r2SCAN run on SnSi3Ge2N8 [Pm] finished: mean distance from Si to its 4 nearest neighbours = 1.763 Å, mean distance from Ge to its 4 nearest neighbours = 1.837 Å
HSE06 run on Ba2SiO4 [P21/m] finished: mean distance from Si to its 4 nearest neighbours = 1.635 Å
HSE06 run on SiGeO4 [Cm] finished: mean distance from Si to its 4 nearest neighbours = 1.616 Å, mean distance from Ge to its 4 nearest neighbours = 1.732 Å
r2SCAN run on Cd2Si2PSbAs2 [C2] finished: mean distance from Si to its 4 nearest neighbours = 2.397 Å
r2SCAN run on Ba₂SiS₂Se₂ [#11] finished: mean distance from Si to its 4 nearest neighbours = 2.199 Å
r2SCAN+D3(BJ) run on SiGeS₄ [#4] finished: mean distance from Si to its 4 nearest neighbours = 2.134 Å, mean distance from Ge to its 4 nearest neighbours = 2.225 Å
rVV10 run on SiGe₃S₄ [#8] finished: mean distance from Si to its 4 nearest neighbours = 2.317 Å, mean distance from Ge to its 4 nearest neighbours = 2.402 Å
r2SCAN run on PbSi₃Ge₈ [#1] finished: mean distance from Si to its 4 nearest neighbours = 2.421 Å
HSE06 run on La₄Ti₄SiGeO₁₈ [#8] finished: mean distance from Si to its 4 nearest neighbours = 1.623 Å, mean distance from Ge to its 4 nearest neighbours = 1.739 Å
r2SCAN run on SnSi2Ge3N8 [Pm] finished: mean distance from Si to its 4 nearest neighbours = 1.753 Å, mean distance from Ge to its 4 nearest neighbours = 1.847 Å
r2SCAN run on Pt₂SnSiS₂ [#4] finished: mean distance from Si to its 4 nearest neighbours = 2.383 Å, mean distance from Sn to its 4 nearest neighbours = 2.554 Å
r2SCAN run on La₂Co₄SiGe₃ [#38] finished: mean distance from Si to its 4 nearest neighbours = 2.257 Å